Computed values

## Sc2Ga3Si2 (C2/m, No. 12)
r²SCAN results
shortest Si–Si bond length: 2.30 Å
nearest-neighbour bond length d(Ga–Si): 2.52 Å
nearest-neighbour bond length d(Sc–Si): 2.75 Å

## Ba2Fe(HP2O7)(P2O7) (P1, No. 1)
r2SCAN+U results
nearest-neighbour bond length d(H–O): 1.03 Å
nearest-neighbour bond length d(P–O): 1.50 Å
nearest-neighbour bond length d(Fe–O): 1.99 Å
nearest-neighbour bond length d(Ba–O): 2.68 Å

## TiWN2 (P4/mmm, No. 123)
r²SCAN results
nearest-neighbour bond length d(Ti–N): 2.14 Å
nearest-neighbour bond length d(W–N): 2.14 Å

## C24H18N4O6PdS2 (P-1, No. 2)
r2SCAN+rVV10 results
nearest-neighbour bond length d(H–C): 1.08 Å
nearest-neighbour bond length d(C–O): 1.23 Å
nearest-neighbour bond length d(N–C): 1.34 Å
shortest C–C bond length: 1.38 Å
nearest-neighbour bond length d(O–S): 1.44 Å
nearest-neighbour bond length d(N–Pd): 2.01 Å

## Ta6Mo5Ga (Immm, No. 71)
r²SCAN results
nearest-neighbour bond length d(Ta–Mo): 2.75 Å
nearest-neighbour bond length d(Ta–Ga): 2.82 Å

## BaAs2P (C2/m)
r2SCAN+rVV10 results
shortest P–P bond length: 2.21 Å
nearest-neighbour bond length d(As–P): 2.31 Å
nearest-neighbour bond length d(Ba–As): 3.28 Å

## YFe4Ga (F-43m, No. 216)
r²SCAN results
shortest Fe–Fe bond length: 2.51 Å
nearest-neighbour bond length d(Fe–Ga): 2.95 Å
nearest-neighbour bond length d(Y–Fe): 2.95 Å

## InZr4N2S (P-6m2, No. 187)
r²SCAN results
nearest-neighbour bond length d(Zr–N): 2.26 Å
nearest-neighbour bond length d(Zr–S): 2.65 Å
nearest-neighbour bond length d(In–Zr): 3.14 Å

## GdRu2B2 (Fddd)
r²SCAN results
nearest-neighbour bond length d(Ru–B): 2.06 Å
nearest-neighbour bond length d(Gd–B): 2.80 Å

## VRh2Pt (P4/mmm)
r²SCAN results
nearest-neighbour bond length d(Rh–Pt): 2.69 Å
nearest-neighbour bond length d(V–Rh): 2.69 Å

## BaCdO2 (Pnma, No. 62)
r²SCAN results
nearest-neighbour bond length d(Cd–O): 2.25 Å
nearest-neighbour bond length d(Ba–O): 2.72 Å

## NH4SCN (P21/c, No. 14)
r2SCAN+rVV10 results
nearest-neighbour bond length d(H–N): 1.03 Å
nearest-neighbour bond length d(C–N): 1.18 Å
nearest-neighbour bond length d(C–S): 1.63 Å